Simulation summary

| compound | system | functional | remark | work function of the bare surface [eV] |
|---|---|---|---|---|
| bare Ni(111) | ordered monolayer of the phosphonic acid C12H24F3O3P (R-PO(OH)2 → RPO3H* + ½ H2, R = 12,12,12-trifluorododecyl), 3.21 molecules per nm², 1 per cell | optB88-vdW on rev-vdW-DF2 geometries | not checked against measurements; noisy by about 0.05 eV | 5.38 |
| bare WC(0001), ending in W | ordered monolayer of the thiol C12H26S (R-SH → RS* + ½ H2, R = dodecyl), 2-molecule cell, 5.47 molecules/nm² | optB88-vdW on rev-vdW-DF2 geometries | not checked against measurements; noisy by about 0.05 eV | 5.08 |
| bare (110) surface of RuAl | ordered monolayer of the thiol C12H23F3S (R-SH → RS* + ½ H2, R = 12,12,12-trifluorododecyl), 2-molecule cell, 3.19 molecules/nm² | optB88-vdW on rev-vdW-DF2 geometries | not checked against measurements; r2SCAN+rVV10's magnetism here may be an artefact; noisy by about 0.05 eV | 4.92 |
| bare Cu(110) | ordered monolayer of the thiol C6H6S (R-SH → RS* + ½ H2, R = phenyl), 3.72 molecules per nm², 1 per cell | optB88-vdW on rev-vdW-DF2 geometries | not checked against measurements; noisy by about 0.05 eV | 4.75 |
| pristine Al(111) | ordered monolayer of the carboxylic acid C12H24O2 (R-COOH → RCOO* + ½ H2, R = undecyl), 1-molecule cell, 4.84 molecules/nm² | rev-vdW-DF2 | not checked against measurements | 4.32 |
| bare Ir(111) | ordered monolayer of the thiol C6HF5S (R-SH → RS* + ½ H2, R = pentafluorophenyl), 3.93 molecules per nm², 2 per cell | r2SCAN+rVV10 on rev-vdW-DF2 geometries | not checked against measurements | 5.65 |
| pristine Ta(110) | ordered monolayer of the alkyne C8H6 (R-C≡CH → RCC* + ½ H2, R = phenyl), 2-molecule cell, 3.72 molecules/nm² | optB88-vdW on rev-vdW-DF2 geometries | not checked against measurements; noisy by about 0.05 eV | 4.99 |
| bare Au(111) | ordered monolayer of the alcohol C8H18O (R-OH → RO* + ½ H2, R = octyl), 4.58 molecules per nm², 1 per cell | optB88-vdW on rev-vdW-DF2 geometries | not checked against measurements; noisy by about 0.05 eV; without the herringbone reconstruction | 5.46 |